DFT results

Ta24W7Mo (Fm-3m) was studied in r²SCAN, where its formation energy per atom equals -0.04 eV/atom.
Ca4In6O13 (Iba2) was studied in HSE06 with spin-orbit coupling where it matters, at 300 K, where its electron density-of-states effective mass (HSE06) equals 0.35 m_e.
MgTi3N4 (100) (I4/mmm) was studied in r²SCAN, where its ΔE_ads of undissociated CH4 at the r²SCAN level equals -0.10 eV.
Within r²SCAN, antiperovskite Y3SnC is found to have a mean atomic volume of 23.3 Å³/atom.
Within r²SCAN, O_i in Co24Pt5 (I-43m) is found to have an Eb of one added O atom of 0.81 eV, a partial atomic volume of a single added O atom of 8.5 Å³ and a change in total magnetization of the cell upon insertion of one O atom of 1.05 μ_B.
The (11-20) surface of IrB (P-6m2) was studied in r²SCAN, where its surface energy equals 2.27 J m-2.
LuInO3 (111) (Ibca) was studied in r²SCAN, where its surface energy equals 1.05 J m-2.
Within r²SCAN, Mg2TaIr3 (P-3m1) is found to have a weighted surface energy γ̄ (Wulff shape) of 2.36 J m-2, a relative area of the most exposed facet family in the Wulff construction of 27.8 %, a flatness of the equilibrium crystal shape of 1.04, a particle elongation (Gibbs–Wulff construction) of 1, a sphericity of the equilibrium crystal shape of 0.96 and a formation energy of a 5 nm nanoparticle of -0.376 eV/atom.
Within a search for hops corrected in HSE06 (with a learned potential, which alone relaxed some or all structures), calcite-type VBO3 (ion: H, by: interstitial, directions: 3) is found to have an Em (H_i, 3D, HSE06) of 1.282 eV.
Ca2PbI6 (0001) (R-3m) was studied in r2SCAN+rVV10, where its ionization potential (IP) equals 6.48 eV.
Ca3Mg2Ni13 (R-3m) was studied in r²SCAN, where its mean atomic volume equals 13.8 Å³/atom.
BiInS2 (R-3m) was studied in HSE06, where its formation energy per atom equals -0.33 eV/atom.
luzonite Ga3AlAs4 (P-43m) was studied in DD-r2SCANH with spin-orbit coupling, where its calculated bandgap equals 1.64 eV. Experiment gives Ga0.75Al0.25As (alloy, F-43m) a band gap of 1.81 eV (film, 300 K, direct, reflectivity).
Within r²SCAN, Sr3Au3Al2 (041) (Cmcm) is found to have a surface energy of 0.61 J m-2.
Sr3MgSi2O8 (C2/c) was studied in r2SCAN+rVV10, where its particle elongation (Gibbs–Wulff construction) equals 1.1, its flatness of the equilibrium crystal shape equals 1.08, its relative area of the most exposed facet family in the Wulff construction equals 26 %, its weighted surface energy γ̄ (Wulff shape) equals 1.40 J m-2, its formation energy of a 5 nm nanoparticle equals -3.178 eV/atom and its sphericity of the equilibrium crystal shape equals 0.938.
Within HSE06 with spin-orbit coupling, TeSe (P3121) is found to have a calculated bandgap of 0.86 eV. Measurements on Se0.5Te0.5 (alloy, P3121) find an optical gap of 0.75 eV (approximate, nominal composition, optical absorption).